First-principles data

Within PBE, Tb$_2$CuAuZn$_2$ [Pmc2$_1$, no. 26] is found to have a bulk modulus B of 80 GPa.

Within r2SCAN, ZrMoSi [Pnma] is found to have a bulk modulus B of 187 GPa.